Computed values

With BEEF-vdW, we obtain for Na2CuSbS4 (Pmm2) (remark: doubtful: it includes the strain energy of another functional's geometry) an energy relative to the I-42m order of 110.7 meV/atom. Calculations on GaCu$_2$CoSc$_4$ (No. 166) with GGA-PBEsol yield a volume of 16.4 Å³/atom. Calculations on Sc3NbMn4 (Pmmm) with MACE-MPA-0 (machine-learned potential) yield a volume of 16.3 Å³/atom. Calculations on HgCuNaSiS$_4$ (No. 82) with GGA-PBEsol yield a hole mass (harmonic mean over directions) of 1.486 m_e.